Simulation summary

With HSE06, we obtain for the Ge(Y)–O(i) complex in cubic Y2O3 (Ia-3) (net charge 0, electron spin 1/2, host Y site with 6 bonds to O averaging 2.28 Å, symmetry close to C1) (remark: this charge is never the stable one) a net unpaired spin on all germanium atoms combined of 0.01 electrons, a net unpaired spin on all oxygen atoms combined of 1.02 electrons and a net unpaired spin on all yttrium atoms combined of -0.03 electrons.

With DD-PBE0 on HSE06 geometries, we obtain for interstitial Ti in diamond-cubic Ge (Fd-3m) (at the measured lattice, charge +1, spin 3/2, about Td symmetry) a net unpaired spin on all germanium atoms combined of 1.33 electrons and a net unpaired spin on all titanium atoms combined of 1.67 electrons.

Calculations on Zn on Ge's site in rutile GeO2 (P42/mnm) (charge 0, spin 1, about Cs symmetry) with HSE06 yield a net unpaired spin on all germanium atoms combined of -0.04 electrons, a net unpaired spin on all oxygen atoms combined of 1.88 electrons and a net unpaired spin on all zinc atoms combined of 0.16 electrons.